Computed values

At the r²SCAN level, a (110)-oriented slab of GaInLaY (around 8 Å in thickness) shows a density of electronic states g(E) within roughly 0.2 eV on either side of the Fermi level of 1.092 states/eV per atom.

At the vdW-DF-C09 level, the (0001) facet of TiZn3 (space group P6_3/mmc, no. 194) (4.3 Å thick layer) shows a density of electronic states g(E) within roughly 0.2 eV on either side of the Fermi level of 0.848 states/eV per atom.